Q: What does LDA give for scandium vanadium carbide (ScVC₂) (space group P6̄m2)?
A: The lowest zone-center optical phonon frequency is 290 1/cm and the maximum phonon frequency ω_max at the Gamma point (no NAC) is 765 1/cm.

Measurements on BaBr2 (Pnma) find a refractive index of 1.75 (single value).
Q: What does r2SCAN, of the electrons alone, at long wavelengths give for hexagonal BaBr₂?
A: The double refraction is 0.025 and the index of refraction (n) is 1.873.

Q: What does r2SCAN give for scandium ruthenium carbide (Sc₃RuC₄) (space group Immm)?
A: The width of the transparency window above the lowest plasmon is 0.00 eV, the width of the hyperbolic energy window is 0.11 eV, the CIE 1976 a,b chroma is 1, the CIELAB lightness is 72, the redness (a*) is 1 and the yellowness (b*) is 0.00.

Task: estimate the r2SCAN+rVV10 result for KBr₂Cl (space group Pnma).
Answer: enthalpy of formation -1.14 eV per atom

Task: estimate the HSE06 result for magnesium aluminum selenide (MgAl₂Se₄) (space group Fd3̄m).
Answer: calculated minimum direct band gap 2.68 eV, calculated density 4.22 g/cm³ and energy relative to competing phases 39 meV/atom

Task: estimate the DD-r2SCANH with spin-orbit coupling result for YSeCl (space group Pmmn).
Answer: DD-r²SCANH direct–fundamental gap difference Eg,dir − Eg 0.09 eV

Task: estimate the PBEsol result for yttrium gallium aluminum silicide (Y₃GaAlSi₄) (space group P3m1).
Answer: magnetic moment 0.00 μB/atom

Task: estimate the r2SCAN+D4 result for AgHg₂AsCl₂ (space group I4̄2d).
Answer: atomic volume 28.5 A^3/atom

Q: What does r2SCAN give for K2Na3Au5H15 (space group C2/m)?
A: The calculated Kane energy at the minimum direct band gap is 3.33 eV.

Q: What does r2SCAN give for intermetallic La₄PdTl₁₂ (space group Im3̄m)?
A: The enthalpy of formation is -0.42 eV per atom.

Q: What does PBE0 give for CsSb₂F₇ (space group C2)?
A: The calculated minimum direct band gap is 6.66 eV and the calculated density is 3.88 g/cm³.

Q: What does r2SCAN give for rutile ZnF₂?
A: The isotopically pure average lattice thermal conductivity at 300 K (r2SCAN, BTE) is 7.85 W/m-K and the four-phonon scattering fraction for heat-carrying modes at 300 K from the Boltzmann transport equation with r2SCAN is 12 %.

Task: estimate the HSE06 result for CeAc2O4F2 (space group P-3m1).
Answer: calculated band gap 3.49 eV

Task: estimate the r2SCAN result for 3R-CuGaO₂.
Answer: m*_DOS,e 0.50 m₀, electron effective mass in the lightest direction 0.40 m₀, heaviest principal electron mass 0.57 m₀, vertical energy gap from the conduction band edge to the next band up 4.21 eV, DOS effective mass md* for holes 14.13 m₀ and minimum eigenvalue of the hole effective-mass tensor 1.60 m₀

Task: estimate the rev-vdW-DF2 result for Na₂Tl₂OBr₂ (space group I4/mmm).
Answer: calculated density 5.59 g/cm³ and energy relative to competing phases 54 meV/atom

Q: What does r2SCAN, of the electrons alone give for PbSb₂Te₄ (space group R3̄m)?
A: The double refraction is 0.945 and the index of refraction (n) is 5.620.

Q: What does r2SCANh give for cesium potassium niobium sulfide (Cs₂K₂Nb₄S₁₁) (space group C2)?
A: The atomic volume is 29.3 A^3/atom.

Q: What does r2SCAN give for NaIrS2 (space group R3m)?
A: The enthalpy of formation is -0.83 eV per atom.

Q: What does r2SCAN+rVV10 give for sodium lithium zinc bromide (NaLiZnBr₄) (space group I4̄)?
A: The pressure coefficient of the mean refractive index is 55.46 10⁻³ per GPa, the maximum M2 (longitudinal acoustic mode) is 73.73 10⁻¹⁵ s³/kg and the Brillouin figure (n⁷p²/ρv)_max is 457.8 10⁻⁹ m² s/kg.

Q: What does a learned potential, on a structure that the potential relaxed and DFT didn't give for Sc₂B₂S (space group P6̄m2)?
A: The volume of the MLFF-optimized structure without DFT optimization is 12.70 A^3/atom, the formation energy from a machine-learning potential on its own relaxed structure without DFT relaxation is -1.303 eV per atom and the MLP-predicted formation energy with respect to competing phases for a structure relaxed by the MLP only, without DFT is 67 meV/atom.

Task: estimate the r2SCAN+rVV10 result for beta-HfNBr (space group R3̄m).
Answer: calculated density 8.23 g/cm³, energy relative to competing phases -157 meV/atom and cohesive energy Ec 6.27 eV per atom

Q: What does r2SCAN give for Si₄BC₅ (space group I4̄)?
A: The atomic volume is 9.6 A^3/atom.

Q: What does r2SCAN give for intermetallic La₂Pt₂In (space group P4/mbm)?
A: The enthalpy of formation is -1.16 eV per atom.

Q: What does evGW0 from r2SCAN give for NaNbOCl₄ (space group C2)?
A: The minimum vertical QP gap in eigenvalue-only self-consistent GW with fixed W (evGW0) is 5.19 eV.

Task: estimate the HSE06 result for Rb₂GeBr₂Cl₂ (space group Fmm2).
Answer: calculated band gap 2.49 eV

Q: What does r2SCAN, of the electrons alone, at long wavelengths give for lithium zinc bromide (Li₂ZnBr₄) (space group Pmn2₁)?
A: The double refraction is 0.015 and the index of refraction (n) is 1.727.

Task: estimate the PBEsol result for potassium beryllium antimonide (KBe₂Sb₂) (space group I4/mmm).
Answer: resistivity of a square wire of width 8 nm at 300 K 27.7 uOhm cm

Q: What does PBEsol give for TlWB₃O₈ (space group P1)?
A: The magnetic moment is 0.00 μB/atom.

Q: What does r2SCAN+rVV10 give for intermetallic BaSn₂ (space group P3̄m1)?
A: The plasmonic figure of merit −ε′/ε″ at 633 nm is 0.00, the reflectivity R(λ = 633 nm) is 48 %, the luminous transmittance in daylight (10 nm film) is 21 % and the polarised reflectance contrast ΔR at 633 nm is 3 points.

Task: estimate the BEEF-vdW against the same mixture result for intermetallic Rh₃InPb₂ (space group P6̄m2) (compare: mixture).
Answer: BEEF-vdW energy relative to the mixture of competing phases 23 meV/atom

Task: estimate the r2SCAN+rVV10 result for strontium cadmium bismuth antimonide (SrCdBiSb) (space group I4/mmm).
Answer: calculated density 7.28 g/cm³, energy relative to competing phases 8 meV/atom, cohesive energy Ec 2.82 eV per atom and DOS at EF 0.17 per eV per atom

Q: What does r2SCAN+rVV10 give for ZnBe2(BO3)2 (space group P-1)?
A: The enthalpy of formation is -2.56 eV per atom.